Simulation summary

Within r2SCAN meta-GGA, the (131) surface of ThMnCo4 (#65) is found to have a work function of 3.81 eV.
The (20-1) surface of IrGeAs (#14) was studied in r2SCAN meta-GGA, where its work function equals 4.75 eV.
Within r2SCAN meta-GGA, the (111) surface of Ti6Sn2O (#139) is found to have a work function of 4.17 eV.
Within r2SCAN meta-GGA, the (11-20) surface of hexagonal Laves phase MgCo2 is found to have a work function of 3.96 eV.
The (10-10) surface of Pt3Te2 (#155) was studied in r2SCAN meta-GGA, where its work function equals 4.86 eV.
The (10-1) surface of La2IrCu (#11) was studied in r2SCAN meta-GGA, where its work function equals 2.83 eV.
Within r2SCAN meta-GGA, the (30-31) surface of alpha2-Ti3Al is found to have a work function of 3.88 eV.
The (104) surface of TiNb4Mo3 (#123) was studied in r2SCAN meta-GGA, where its work function equals 4.59 eV.
Within r2SCAN meta-GGA, the (10-12) surface of InV2Cl6 (#162) is found to have a work function of 5.26 eV.
Within r2SCAN meta-GGA, the (201) surface of CoGe2 (#64) (spin-unpolarized) is found to have a work function of 4.77 eV.
Within r2SCAN meta-GGA, the (111) surface of Th2Pd (#140) is found to have a work function of 3.25 eV.
Within r2SCAN meta-GGA, the (109) surface of Ta5W4 (#139) is found to have a work function of 4.86 eV.